compound  space group  method  result
MgPdPt4As  P4/mmm  r2SCAN  free-carrier plasma energy without interband screening 4.56 eV; lowest principal unscreened plasma frequency 4.43 eV; lowest volume plasmon energy Ep 18.36 eV; αs (opaque sample) 37 %; VLT (10 nm film) 13 %; hyperbolic bandwidth 0.00 eV
La3RhPd2  Cmmm  r2SCAN  free-carrier plasma energy without interband screening 4.43 eV; lowest principal unscreened plasma frequency 4.24 eV; lowest volume plasmon energy Ep 10.83 eV; αs (opaque sample) 45 %; VLT (10 nm film) 22 %; hyperbolic bandwidth 0.00 eV
Hf5Fe4Ru  P4/mmm  r2SCAN  DOS at EF 0.26 per eV per atom
La2NiCoO6  P2_1/c  r2SCAN+U shifted to the HSE06 gap  refractive index at 589 nm for light polarized along b 3.66; n at 589 nm along the indicatrix axis 3° from the crystallographic c axis 3.79; refractive index at 589 nm for light polarized almost perpendicular to the bc plane 3.82